{"compound": "rhombohedral LaAlO3", "system": "Ni(Al), charge state +1", "method": "r2SCAN", "remark": "such values missed their lab check, which had only other elements", "ΔE_B(La 3d) relative to the perfect crystal (initial state, mean of 8 atoms 3.3 Å from the defect centre) [eV]": 0.09, "ΔE_B(Al 2p) relative to the perfect crystal (initial state, mean of 2 atoms 3.8 Å from the defect centre) [eV]": 0.23}